First-principles data

Formula & Space group & System & Method & Remark & Largest on-site spin moment [μB] \\
\hline
HfV6In6 & Cmmm & - & PBE & - & 0.750 \\
VCr2AlO6 & R3 & -1% biaxial strain in the (0001) plane & PW91 & not the ground state & 2.884 \\